DFT results

K2Cu2Cl3Br3 [Cm, monoclinic] by LDA => formation energy per atom -1.41 eV per atom
In5GaTe6 (indium gallium telluride), 2D sheet by optB86b-vdW => calculated lowest direct band-gap energy E_dir 1.411 eV
SbNbSe4 [P-6m2, hexagonal] by rVV10 => calculated density 5.843 g/cm³, mean nearest-neighbor separation 2.755 Å, lattice parameter along the a axis 3.628 Å, lattice constant c 13.22 Å, average distance from the Se site to its 3 nearest neighbors 2.755 Å
Ti2WMoAl12 intermetallic [I4/mmm, tetragonal] by EAM (force field) (remark: doubtful: it relaxed to a cell whose proportions differ from the given one's by over 8%) => softest optical mode frequency at q = 0 (negative if unstable) 55.84 cm-1